formula; space group; theory; result
InTe3; #63; r²SCAN+rVV10; "spectral extent of optical hyperbolicity 0.75 eV; average imaginary part of the interband relative permittivity (800–2500 nm) 27"
barysilite (MnO21Pb8Si6); -; r²SCAN+U; manganese site moment 4.31 μB
EuPt2Si2; #129; r2SCAN; "Si 3p electron count per atom (filled states) 2.7; E_F-referenced center of mass of the occupied Si 3p partial DOS -4.02 eV"
K6MoP4; P63mc; r²SCAN+rVV10; "E_above_hull 0.0 meV per atom; cohesive energy of the solid 2.89 eV per atom; density 2.21 g/cm3"
Bi2In5; #12; r²SCAN+rVV10; ρλ figure of merit along the worst transport axis 18.4 ×10⁻¹⁶ Ω m²
KPdPS4; I4/mcm; HSE06; "calculated E_g (direct) 2.69 eV; calculated E_g^SOC 2.48 eV"
Fe9Se8; #99; r2SCAN; "Fe–Se nearest-neighbor distance 2.44 angstrom; nearest-neighbour spacing d(Fe–Fe) 2.48 angstrom"
Na3AlB4O9; P21/m; r²SCAN shifted to the HSE06 gap; "refractive index at 589 nm for light polarized at 34° to a 1.53; n (E ∥ b, λ = 589 nm) 1.55; principal refractive index at 589 nm (axis inclined 25° to c) 1.57"